formula & space group & system & functional & remark & isotropic HFCC for lanthanum-139 [MHz] & lanthanum-139 axial hyperfine parameter b (with A∥ = a + 2b) [MHz] \\
\hline
hexagonal lanthanum oxide & - & interstitial hydrogen paired with nitrogen on the oxygen site, charge -1, spin 1/2, on the O site with 6 La at a mean 2.73 Å, about C3v symmetry, nucleus: La with 7 O at 2.33 to 2.75 Å, 5.87 Å from the atom with the most spin, mean of 3 alike & r2SCAN on HSE06 geometries & hardly checked against measurements for such a metal; this charge is never the stable one; the orbital term is left out, and may be large; the isotropic part lacks core polarization & 11.0 & -0.27 \\
monoclinic hafnium oxide & P2$_1$/c & niobium on the hafnium site paired with lanthanum on the hafnium site, charge +2, spin 1, about C1 symmetry, nucleus: La with 7 O at 2.31 to 2.43 Å, part of the defect, 4.3 Å from the atom with the most spin & DD-PBE0 on HSE06 geometries & the isotropic part lacks core polarization & 66.8 & 17.7 \\